Computed values

r²SCAN gives Ca$_4$ZnAl (P4/mmm) a formation energy from the elements of -0.2 eV per atom.

r2SCAN+D3(BJ) predicts that HfTiSe4 (C2/m) has a formation energy from the elements of -1.4 eV per atom.

PET-OMat-S (machine-learned potential) gives FePdSb$_4$ (P2$_1$/c) a formation energy from the elements of -0.1 eV per atom.

MS0 predicts that RuPdZnGa (F$\bar{4}$3m) (remark: doubtful: it includes the strain energy of another functional's geometry) has a formation energy from the elements of -0.4 eV per atom.

PBEsol predicts that Zr$_5$SeS$_3$ (Cm) has a formation energy from the elements of -1.4 eV per atom.

PBEsol predicts that Sr$_4$AgPtPd$_6$Al$_8$ (I$\bar{4}$2m) has a formation energy from the elements of -0.7 eV per atom.

LDA predicts that CaY$_2$O$_4$ (Cmcm) (remark: doubtful: it includes the strain energy of another functional's geometry) has a formation energy from the elements of -3.7 eV per atom.

HSE06 gives CaMgLa$_2$ (P4/mmm) (remark: doubtful: it includes the strain energy of another functional's geometry) a formation energy from the elements of -0.1 eV per atom.

r²SCAN gives Ba$_4$SrZn$_5$ (P4/mmm) a formation energy from the elements of -0.2 eV per atom.

PBEsol predicts that Hf2NiCu3Al2 (P3m1) has a formation energy from the elements of -0.4 eV per atom.

SevenNet-l3i5 (machine-learned potential) gives HfTiPt$_2$Se$_6$Te$_2$ (P1) (remark: doubtful: it includes the strain energy of another functional's geometry) a formation energy from the elements of -0.7 eV per atom.

r²SCAN gives rhombohedral GaCeO3 (R-3c) (remark: doubtful: it includes the strain energy of another functional's geometry) a formation energy from the elements of -2.9 eV per atom.

HSE06 predicts that Ag3AsSe4 (Pmn21) has a formation energy from the elements of -0.2 eV per atom.

SG4 gives monoclinic Rb4TeSSe4 (Cm) a formation energy from the elements of -0.7 eV per atom.

MS1 gives BaAu$_4$Bi (F$\bar{4}$3m) (remark: doubtful: it includes the strain energy of another functional's geometry) a formation energy from the elements of -0.4 eV per atom.

BEEF-vdW gives LaZnGa$_3$ (P2$_1$/m) (remark: doubtful: it includes the strain energy of another functional's geometry) a formation energy from the elements of -0.4 eV per atom.

LDA gives CdAl4As4Se (R3m) (remark: doubtful: it includes the strain energy of another functional's geometry) a formation energy from the elements of -0.5 eV per atom.

PBEsol gives V$_3$GeO$_8$ (Immm) a formation energy from the elements of -2.3 eV per atom.

LDA gives Y3CuAg2Al3 (P-62m) (remark: doubtful: it includes the strain energy of another functional's geometry) a formation energy from the elements of -0.5 eV per atom.

BEEF-vdW predicts that LaY$_2$Ni$_9$ (R$\bar{3}$m) (remark: doubtful: it includes the strain energy of another functional's geometry) has a formation energy from the elements of -0.4 eV per atom.

PBEsol+D3(BJ) predicts that a two-dimensional (2D) nanosheet of BaBi$_2$O$_4$ (R$\bar{3}$m) (1 ML) (remark: doubtful: it includes the strain energy of another functional's geometry) has a formation energy from the elements of -1.7 eV per atom.

r²SCAN gives ZrIrSn (Pnma) a formation energy from the elements of -0.7 eV per atom.

PET-OMAD-S (machine-learned potential) predicts that Mo$_6$Ag (Fmmm) has a formation energy from the elements of 0.1 eV per atom.

PBEsol gives HfZr$_2$TiN$_4$ (P3m1) a formation energy from the elements of -1.8 eV per atom.

rev-vdW-DF2 gives Sb4AsPTeS3 (Cm) a formation energy from the elements of -0.2 eV per atom.

r²SCAN gives LiScAuAl (F$\bar{4}$3m) a formation energy from the elements of -0.7 eV per atom.

PBEsol gives La$_{12}$AsPS$_{10}$ (C2/m) a formation energy from the elements of -2.1 eV per atom.

r2SCAN+SOC gives Y$_3$Au$_4$Ga$_2$ (C2/m) (remark: doubtful: it includes the strain energy of another functional's geometry) a formation energy from the elements of -0.9 eV per atom.

r²SCAN gives BaY$_2$SeS$_2$ (C2/m) a formation energy from the elements of -2.3 eV per atom.

PBEsol gives BaCuGa$_2$ (Cmcm) a formation energy from the elements of -0.4 eV per atom.

MS0 gives Ca$_3$Mg$_4$La (P4/mmm) (remark: doubtful: it includes the strain energy of another functional's geometry) a formation energy from the elements of -0.1 eV per atom.

r²SCAN predicts that Sc$_4$Sb$_4$Se$_3$S (I4mm) has a formation energy from the elements of -1.2 eV per atom.